Computed values

With rev-vdW-DF2, we obtain for ottemannite tin sesquisulfide a hole effective mass (harmonic mean over directions) of 0.719 m_0.